DFT results

We ran r²SCAN on zirconium at the Σ7 (0001) twist grain boundary in hexagonal close-packed ruthenium (substitutional at the most open Ru site, one solute per 1.33 nm²) (remark: this method missed its lab check) and found that its E_seg relative to a substitutional site in bulk Ru (negative if bound) is -0.62 eV.